Computed values

Within r2SCAN+rVV10, a surface W atom (bonded to H and 10 W, and to C of the adsorbate; 0.1 Å above the adsorbate-free surface's top heavy atom) beside intact adsorbed SiMe3(NHSiMe3) on clean W(110) surface (0.88 nm⁻² coverage) (remark: at best metastable, as a reacted form is lower) is found to have a W-H bond distance of 2.19 Å, a length of the shortest tungsten–tungsten bond of 2.72 Å, a W-W bond length (max) of 3.17 Å and a W(surface)-C(adsorbate) bond distance of 2.65 Å.